DFT results

wurtzite AlN in P63mc, C-C pair (C_N–C_N), charge +1, spin 1/2, about Cs symmetry, nucleus: N with 4 Al at 1.88 to 1.90 Å, 3.23 Å from the atom with the most spin, mean of 2 alike; DD-PBE0 on HSE06 geometries (remark: this charge is never the stable one); isotropic part of the nitrogen-14 hyperfine tensor: 3.90 MHz; ¹⁴N dipolar HFCC A_dip (A∥ = A_iso + 2A_dip): 1.15 MHz; ¹⁴N quadrupole coupling constant e²qQ/h: -0.33 MHz; net unpaired spin inside the atomic Voronoi polyhedron: 0.021 electrons
BN in F-43m, vacancy of B next to interstitial H, charge +1, spin 3/2, about C3v symmetry, nucleus: N with 1 H at 1.03 Å and 3 B at 1.56 Å, 2.78 Å from the atom with the most spin; DD-PBE0 on HSE06 geometries (remark: a state with opposed spins is lower; not HSE06's ground state); isotropic part of the nitrogen-14 hyperfine tensor: 1.36 MHz; ¹⁴N dipolar HFCC A_dip (A∥ = A_iso + 2A_dip): 1.51 MHz; ¹⁴N quadrupole coupling constant e²qQ/h: 1.69 MHz; net unpaired spin inside the atomic Voronoi polyhedron: 0.066 electrons
alpha-GaN, Be-Mn pair (Be_i–Mn_Ga), charge +2, spin 2, about Cs symmetry, nucleus: N with 1 Mn at 1.93 Å and 3 Ga at 1.97 to 1.98 Å, 1.93 Å from the atom with the most spin; HSE06 hybrid DFT; isotropic part of the nitrogen-14 hyperfine tensor: -3.60 MHz; ¹⁴N dipolar HFCC A_dip (A∥ = A_iso + 2A_dip): -1.84 MHz; ¹⁴N quadrupole coupling constant e²qQ/h: 1.16 MHz; quadrupole asymmetry parameter: 0.09; net unpaired spin inside the atomic Voronoi polyhedron: -0.094 electrons; spin-up minus spin-down s occupation in the atom's PAW sphere: -0.007 electrons